Calculated properties

- 2H-WTe2 (space group P63/mmc): r²SCAN+rVV10 (remark: with spin-orbit coupling) energy relative to competing phases 43 meV atom⁻¹
- W2Si3As3S4 (space group P-6): r²SCAN+D4 energy relative to competing phases 23 meV atom⁻¹
- Nb3YO6 (space group P6322): DFT (r2SCAN) energy relative to competing phases 22 meV atom⁻¹
- Pd2Li3 (space group R-3m): rev-vdW-DF2 energy relative to competing phases 12 meV atom⁻¹, DOS at E_F 0.22 per eV per atom
- MoTeO6 (space group R-3): DFT (r2SCAN) energy relative to competing phases 56 meV atom⁻¹
- PdRhW (space group Imm2): DFT (r2SCAN) (remark: with spin-orbit coupling) energy relative to competing phases 51 meV atom⁻¹
- WBi2Ba2K2TeO12 (space group P2/m): DFT (r2SCAN) (remark: with spin-orbit coupling) energy relative to competing phases 35 meV atom⁻¹
- NaCaTiTaO6 (space group Pc): DFT (r2SCAN) energy relative to competing phases 12 meV atom⁻¹